DFT results

r2SCAN+rVV10 run on P4/nmm LaOBr(001) on Fm-3m Ni(110) (remark: this method missed its lab check) finished: electronic permittivity of the film along the normal = 4.27